Computed values

We ran r²SCAN on α-quartz GeO2 in P3_221 and found that its enthalpy of formation is -1.76 eV/atom. In the lab, it shows a formation enthalpy of -132.2 kcal/mol (hexagonal, 298 K).

We ran GGA-PBE on AlLuO3 in I4/mcm (remark: doubtful: it includes the strain energy of another functional's geometry) and found that its enthalpy of formation is -3.12 eV/atom.

We ran PBE+U on AgF4LiMn in P4_122 and found that its enthalpy of formation is -2.49 eV/atom.

We ran LAK on MgHf2O5 in Cmcm (remark: doubtful: it includes the strain energy of another functional's geometry) and found that its enthalpy of formation is -3.70 eV/atom.

We ran PET-OMat-S (machine-learned potential) on ordered In0.5Ga0.5As in Pmmn (remark: doubtful: it relaxed to a cell whose proportions differ from the given one's by over 8%) and found that its enthalpy of formation is -0.03 eV/atom.

When O7ScSi2Y in C2 is calculated with MACE-MPA-0 (machine-learned potential), the enthalpy of formation is -3.37 eV/atom.

When ordered Sc0.5Ga0.5N in R-3m is calculated with MACE-MPA-0+D3(BJ) (machine-learned potential), the enthalpy of formation is -1.15 eV/atom.

We ran GGA-PBE on Cu4GeIn in P-6m2 and found that its enthalpy of formation is 0.12 eV/atom.

When Cd2HgS3 in P6_3mc is calculated with GGA-PBE, the enthalpy of formation is -0.46 eV/atom.

We ran GGA-PBEsol on MgZnO2 in Cm (Cm order with 56% unlike pairs) and found that its enthalpy of formation is -2.10 eV/atom.

When ordered ZrGe0.5Si0.5O4 in Cmm2 is calculated with MACE-MPA-0 (machine-learned potential), the enthalpy of formation is -2.76 eV/atom.

We ran r²SCAN on rhombohedral In2O3 (remark: doubtful: it includes the strain energy of another functional's geometry) and found that its enthalpy of formation is -1.82 eV/atom. In experiments on it, the formation enthalpy is -925.92 kJ/mol (α, 298 K).

When BiBr6Cs2Li in P4/mmm is calculated with GGA-PBEsol, the enthalpy of formation is -1.44 eV/atom.

When CaZn3S4 in Amm2 is calculated with WC (remark: doubtful: it includes the strain energy of another functional's geometry), the enthalpy of formation is -0.99 eV/atom.

We ran AM05 on CuAlSn2O6 in R3 (remark: doubtful: it includes the strain energy of another functional's geometry) and found that its enthalpy of formation is -1.60 eV/atom.

We ran GGA-PBE on ordered NiGe0.25Si0.75 in R3 (remark: doubtful: it includes the strain energy of another functional's geometry) and found that its enthalpy of formation is -0.26 eV/atom.

We ran GGA-PBE on Co3GePtSi3 in R3 and found that its enthalpy of formation is -0.40 eV/atom.

We ran GGA-PBE on TaNbWSi6 in P2 and found that its enthalpy of formation is -0.44 eV/atom.

When Bi6Se5Te in P3m1 is calculated with GGA-PBEsol (remark: doubtful: it includes the strain energy of another functional's geometry), the enthalpy of formation is -0.29 eV/atom.

We ran GGA-PBE on calcite-type BGaO3 and found that its enthalpy of formation is -2.10 eV/atom.

We ran PET-MAD-S 1.6 (machine-learned potential) on BiGaIn2P2 in P3m1 and found that its enthalpy of formation is -0.24 eV/atom.

When AuPt2Sn in Fm-3m is calculated with AM05 (remark: doubtful: it includes the strain energy of another functional's geometry), the enthalpy of formation is -0.18 eV/atom.

We ran r²SCAN on Al3NP2 in P3m1 and found that its enthalpy of formation is -0.73 eV/atom.

We ran LAK on Ta3Nb3Si2 in R32 (remark: doubtful: it includes the strain energy of another functional's geometry) and found that its enthalpy of formation is -0.26 eV/atom.